1. SrCrF4 [I4/mcm]: r²SCAN+U shifted to the HSE06 gap direct-transition absorption onset at α = 1 × 10⁴ cm⁻¹ 5.52 eV, theoretical blueshift of the absorption onset from the bandgap 1.17 eV, direct-transition absorption onset at α = 10 × 10⁴ cm⁻¹ 9.19 eV, direct absorption coefficient at 589 nm 0.00 per μm, maximum theoretical PV efficiency for a 0.5-micrometer-thick absorber (direct absorption only) 0.0 %
2. MgZn(TeO3)2 [C2/c]: r²SCAN shifted to the HSE06 gap direct-transition absorption onset at α = 1 × 10⁴ cm⁻¹ 4.06 eV, theoretical blueshift of the absorption onset from the bandgap 0.02 eV, direct-transition absorption onset at α = 10 × 10⁴ cm⁻¹ 4.29 eV, direct absorption coefficient at 589 nm 0.00 per μm, maximum theoretical PV efficiency for a 0.5-micrometer-thick absorber (direct absorption only) 0.0 %
3. C16H8N6 [P21/c]: r²SCAN+rVV10 shifted to the HSE06 gap direct-transition absorption onset at α = 1 × 10⁴ cm⁻¹ 3.04 eV, theoretical blueshift of the absorption onset from the bandgap 0.02 eV, direct-transition absorption onset at α = 10 × 10⁴ cm⁻¹ 4.21 eV, direct absorption coefficient at 589 nm 0.00 per μm, maximum theoretical PV efficiency for a 0.5-micrometer-thick absorber (direct absorption only) 2.8 %
4. C5H5NOS [Pna21]: r²SCAN+rVV10 shifted to the HSE06 gap direct-transition absorption onset at α = 1 × 10⁴ cm⁻¹ 4.09 eV, theoretical blueshift of the absorption onset from the bandgap 0.13 eV, direct-transition absorption onset at α = 10 × 10⁴ cm⁻¹ 4.14 eV, direct absorption coefficient at 589 nm 0.00 per μm, maximum theoretical PV efficiency for a 0.5-micrometer-thick absorber (direct absorption only) 0.0 %
5. RbKRe2O8 [C2/m]: r²SCAN shifted to the HSE06 gap direct-transition absorption onset at α = 1 × 10⁴ cm⁻¹ 5.99 eV, theoretical blueshift of the absorption onset from the bandgap 0.09 eV, direct-transition absorption onset at α = 10 × 10⁴ cm⁻¹ 5.99 eV, direct absorption coefficient at 589 nm 0.00 per μm, maximum theoretical PV efficiency for a 0.5-micrometer-thick absorber (direct absorption only) 0.0 %
6. C12H10CoN8 [P-1]: r²SCAN+rVV10 shifted to the HSE06 gap direct-transition absorption onset at α = 1 × 10⁴ cm⁻¹ 2.82 eV, theoretical blueshift of the absorption onset from the bandgap 0.05 eV, direct-transition absorption onset at α = 10 × 10⁴ cm⁻¹ 3.77 eV, direct absorption coefficient at 589 nm 0.00 per μm, maximum theoretical PV efficiency for a 0.5-micrometer-thick absorber (direct absorption only) 4.9 %
7. C8H10N2O4 [P-1]: r²SCAN+rVV10 shifted to the HSE06 gap direct-transition absorption onset at α = 1 × 10⁴ cm⁻¹ 4.58 eV, theoretical blueshift of the absorption onset from the bandgap 0.21 eV, direct-transition absorption onset at α = 10 × 10⁴ cm⁻¹ 4.88 eV, direct absorption coefficient at 589 nm 0.00 per μm, maximum theoretical PV efficiency for a 0.5-micrometer-thick absorber (direct absorption only) 0.0 %
8. HgZnBr4 [I41/a]: r²SCAN+rVV10 shifted to the HSE06 gap direct-transition absorption onset at α = 1 × 10⁴ cm⁻¹ 3.07 eV, theoretical blueshift of the absorption onset from the bandgap 0.03 eV, direct-transition absorption onset at α = 10 × 10⁴ cm⁻¹ 3.90 eV, direct absorption coefficient at 589 nm 0.00 per μm, maximum theoretical PV efficiency for a 0.5-micrometer-thick absorber (direct absorption only) 3.7 %
9. Rb3PbZn2F9 [P-3m1]: r²SCAN shifted to the HSE06 gap with spin–orbit coupling direct-transition absorption onset at α = 1 × 10⁴ cm⁻¹ 5.53 eV, theoretical blueshift of the absorption onset from the bandgap 0.38 eV, direct-transition absorption onset at α = 10 × 10⁴ cm⁻¹ 5.53 eV, direct absorption coefficient at 589 nm 0.00 per μm, maximum theoretical PV efficiency for a 0.5-micrometer-thick absorber (direct absorption only) 0.0 %
10. C24H32Lu2O22 [P-1]: r²SCAN+rVV10 shifted to the HSE06 gap direct-transition absorption onset at α = 1 × 10⁴ cm⁻¹ 4.23 eV, theoretical blueshift of the absorption onset from the bandgap 0.06 eV, direct-transition absorption onset at α = 10 × 10⁴ cm⁻¹ 4.51 eV, direct absorption coefficient at 589 nm 0.00 per μm, maximum theoretical PV efficiency for a 0.5-micrometer-thick absorber (direct absorption only) 0.0 %
11. Ca2Pt3O8 [C2/m]: r²SCAN shifted to the HSE06 gap direct-transition absorption onset at α = 1 × 10⁴ cm⁻¹ 3.36 eV, theoretical blueshift of the absorption onset from the bandgap 0.20 eV, direct-transition absorption onset at α = 10 × 10⁴ cm⁻¹ 4.07 eV, direct absorption coefficient at 589 nm 0.00 per μm, maximum theoretical PV efficiency for a 0.5-micrometer-thick absorber (direct absorption only) 1.9 %
12. MnFeSi2O6 [C2/c]: r²SCAN+U shifted to the HSE06 gap direct-transition absorption onset at α = 1 × 10⁴ cm⁻¹ 4.35 eV, theoretical blueshift of the absorption onset from the bandgap 0.60 eV, direct-transition absorption onset at α = 10 × 10⁴ cm⁻¹ 6.09 eV, direct absorption coefficient at 589 nm 0.00 per μm, maximum theoretical PV efficiency for a 0.5-micrometer-thick absorber (direct absorption only) 0.0 %
13. Cs2CdF4 [I4/mmm]: r²SCAN shifted to the HSE06 gap direct-transition absorption onset at α = 1 × 10⁴ cm⁻¹ 7.16 eV, theoretical blueshift of the absorption onset from the bandgap 1.04 eV, direct-transition absorption onset at α = 10 × 10⁴ cm⁻¹ 7.62 eV, direct absorption coefficient at 589 nm 0.00 per μm, maximum theoretical PV efficiency for a 0.5-micrometer-thick absorber (direct absorption only) 0.0 %
14. FeInF6 [P-31c]: r²SCAN+U shifted to the HSE06 gap direct-transition absorption onset at α = 1 × 10⁴ cm⁻¹ 5.44 eV, theoretical blueshift of the absorption onset from the bandgap 0.04 eV, direct-transition absorption onset at α = 10 × 10⁴ cm⁻¹ 6.10 eV, direct absorption coefficient at 589 nm 0.00 per μm, maximum theoretical PV efficiency for a 0.5-micrometer-thick absorber (direct absorption only) 0.0 %
15. RbKUBr6 [P-31c]: r²SCAN+U shifted to the HSE06 gap direct-transition absorption onset at α = 1 × 10⁴ cm⁻¹ 4.00 eV, theoretical blueshift of the absorption onset from the bandgap 0.82 eV, direct-transition absorption onset at α = 10 × 10⁴ cm⁻¹ 4.16 eV, direct absorption coefficient at 589 nm 0.00 per μm, maximum theoretical PV efficiency for a 0.5-micrometer-thick absorber (direct absorption only) 0.3 %
16. V2Br3Cl3 [P1]: r²SCAN+U+rVV10 shifted to the HSE06 gap direct-transition absorption onset at α = 1 × 10⁴ cm⁻¹ 2.81 eV, theoretical blueshift of the absorption onset from the bandgap 0.03 eV, direct-transition absorption onset at α = 10 × 10⁴ cm⁻¹ 3.32 eV, direct absorption coefficient at 589 nm 0.00 per μm, maximum theoretical PV efficiency for a 0.5-micrometer-thick absorber (direct absorption only) 6.6 %
17. C20H22N4O6S2 [P-1]: r²SCAN+rVV10 shifted to the HSE06 gap direct-transition absorption onset at α = 1 × 10⁴ cm⁻¹ 3.13 eV, theoretical blueshift of the absorption onset from the bandgap 0.01 eV, direct-transition absorption onset at α = 10 × 10⁴ cm⁻¹ 4.24 eV, direct absorption coefficient at 589 nm 0.00 per μm, maximum theoretical PV efficiency for a 0.5-micrometer-thick absorber (direct absorption only) 0.9 %
18. K3TlIn2Br6 [C2/m]: r²SCAN+rVV10 shifted to the HSE06 gap direct-transition absorption onset at α = 1 × 10⁴ cm⁻¹ 3.62 eV, theoretical blueshift of the absorption onset from the bandgap 0.11 eV, direct-transition absorption onset at α = 10 × 10⁴ cm⁻¹ 4.12 eV, direct absorption coefficient at 589 nm 0.00 per μm, maximum theoretical PV efficiency for a 0.5-micrometer-thick absorber (direct absorption only) 0.8 %
19. Ti(HPO3)2 [P-3]: r²SCAN+U+rVV10 shifted to the HSE06 gap direct-transition absorption onset at α = 1 × 10⁴ cm⁻¹ 4.87 eV, theoretical blueshift of the absorption onset from the bandgap 0.07 eV, direct-transition absorption onset at α = 10 × 10⁴ cm⁻¹ 4.91 eV, direct absorption coefficient at 589 nm 0.00 per μm, maximum theoretical PV efficiency for a 0.5-micrometer-thick absorber (direct absorption only) 0.0 %
20. MnAsO2At [P21/m]: r²SCAN shifted to the HSE06 gap direct-transition absorption onset at α = 1 × 10⁴ cm⁻¹ 3.12 eV, theoretical blueshift of the absorption onset from the bandgap 0.39 eV, direct-transition absorption onset at α = 10 × 10⁴ cm⁻¹ 3.65 eV, direct absorption coefficient at 589 nm 0.00 per μm, maximum theoretical PV efficiency for a 0.5-micrometer-thick absorber (direct absorption only) 3.2 %
21. CaBi4Ti4O15 [Cmc21]: r²SCAN shifted to the HSE06 gap with spin–orbit coupling direct-transition absorption onset at α = 1 × 10⁴ cm⁻¹ 4.06 eV, theoretical blueshift of the absorption onset from the bandgap 0.26 eV, direct-transition absorption onset at α = 10 × 10⁴ cm⁻¹ 4.34 eV, direct absorption coefficient at 589 nm 0.00 per μm, maximum theoretical PV efficiency for a 0.5-micrometer-thick absorber (direct absorption only) 0.0 %
22. PbGa2Sb2O7 [R32]: r²SCAN shifted to the HSE06 gap direct-transition absorption onset at α = 1 × 10⁴ cm⁻¹ 4.44 eV, theoretical blueshift of the absorption onset from the bandgap 0.75 eV, direct-transition absorption onset at α = 10 × 10⁴ cm⁻¹ 4.47 eV, direct absorption coefficient at 589 nm 0.00 per μm, maximum theoretical PV efficiency for a 0.5-micrometer-thick absorber (direct absorption only) 0.0 %
23. C11H9N3O [P-1]: r²SCAN+rVV10 shifted to the HSE06 gap direct-transition absorption onset at α = 1 × 10⁴ cm⁻¹ 3.54 eV, theoretical blueshift of the absorption onset from the bandgap 0.04 eV, direct-transition absorption onset at α = 10 × 10⁴ cm⁻¹ 3.66 eV, direct absorption coefficient at 589 nm 0.00 per μm, maximum theoretical PV efficiency for a 0.5-micrometer-thick absorber (direct absorption only) 1.1 %
24. Cu2Ge3O8 [C2/m]: r²SCAN shifted to the HSE06 gap direct-transition absorption onset at α = 1 × 10⁴ cm⁻¹ 3.80 eV, theoretical blueshift of the absorption onset from the bandgap 0.05 eV, direct-transition absorption onset at α = 10 × 10⁴ cm⁻¹ 4.41 eV, direct absorption coefficient at 589 nm 0.00 per μm, maximum theoretical PV efficiency for a 0.5-micrometer-thick absorber (direct absorption only) 0.2 %